Calculated properties

GW (G0W0 from PBE) predicts that CuAu-ordered In$_{0.5}$Ga$_{0.5}$P in P-4m2, no. 115 has a computed direct band gap of 1.613 eV. As measured, In0.5Ga0.5P (alloy, F-43m) has a band gap of 1.9 eV (298 K, direct, random alloy (disordered Ga/In)).
PBE gives ordered W$_{0.5}$Mo$_{0.5}$N in P-3m1, no. 164 a lowest ω$_{opt}$(Γ) (< 0 if imaginary) of 80.40 cm⁻¹.
PET-OMat-S (machine-learned potential) predicts that MgLuIn$_{3}$Zn$_{3}$ in P-4m2, no. 115 (remark: without LO-TO splitting) has a highest optical phonon frequency at Γ of 210 cm⁻¹.
vdW-DF-cx predicts that SnNbMoSe$_{6}$ in P3m1, no. 156 (at 2 GPa) has a density of states N(E) averaged over approximately E$_{F}$ ± 0.2 eV of 0.423 states/eV per atom.
r²SCAN gives Ru$_{5}$Ir$_{3}$Ag$_{2}$ in Cmmm, no. 65 a magnetic moment per atom of 0.49 μ_B/atom.
PBE predicts that RbSrLaTeO6 in F-43m (at 3 GPa) has an electron effective mass m* of 0.54 m₀.
GFN1-xTB (tight binding) predicts that ordered Ge$_{0.25}$Si$_{0.75}$ in R3m, no. 160 (biaxially strained by +1.2% in the (0001) plane) has a lowest ω$_{opt}$(Γ) (< 0 if imaginary) of 79.74 cm⁻¹.
PET-OMAD-S (machine-learned potential) gives WGeSi in Cmcm (+1% biaxial strain in the (010) plane) a strain-induced change in total energy of 3.847 meV/atom and an average in-plane stress (tensile positive) of 4.260 GPa.